formula & symmetry & case & method & force from third-order IFCs as % of that from second-order IFCs at classical thermal displacements & percentage contribution of four-phonon processes to the scattering of heat-carrying phonons & percentage contribution of tunneling to thermal conductivity \\
\hline
Cu2ZnO4 & R3m & at 300 K & r²SCAN & 19 & 5 & 2 \\
Ag1 Cd2 Ga1 O4 & No. 121 & calculated at 300 K & r²SCAN & 23 & 38 & 17 \\
P2 S7 Zn2 & No. 5 & calculated at 600 K & r²SCAN & 23 & 18 & 7 \\
KTlHgSnTe4 & I222 & at 300 K & r2SCAN+rVV10 & 24 & 23 & 19 \\
Er1 S2 & No. 14 & calculated at 300 K & r²SCAN & 15 & 5 & 7 \\
Ni2 O8 Sr1 V2 & No. 110 & calculated at 300 K & r2SCAN+U & 15 & 9 & 31 \\
Ca1 Cu3 O4 & No. 223 & calculated at 600 K & r²SCAN & 27 & 9 & 10 \\
CsAuPSeS2 & C2/m & at 600 K & r2SCAN+rVV10 & 27 & 17 & 21 \\
O8 Sn1 Ti3 & No. 3 & calculated at 600 K & r²SCAN & 20 & 9 & 24 \\
Cs2 Pa1 Se6 Y2 & No. 12 & calculated at 300 K & r2SCAN+rVV10 & 20 & 8 & 7 \\
F2 O3 Se1 Zn2 & No. 62 & calculated at 600 K & r²SCAN & 23 & 12 & 33 \\
Cs2KCuF6 & Fm-3m & at 300 K & r²SCAN & 25 & 20 & 11 \\